r2SCAN+U shifted to the HSE06 gap run on MgZn2Mn3O8 (P1) finished: refractive index at 589 nm (at 35° from b) = 2.21, refractive index at 589 nm (at 58° from c) = 2.33, refractive index at 589 nm (at 25° from a) = 2.39
r2SCAN+rVV10 shifted to the HSE06 gap run on K2MgSiSe4 (I-42m) finished: refractive index at 589 nm (across c) = 2.21, refractive index at 589 nm (along c) = 2.33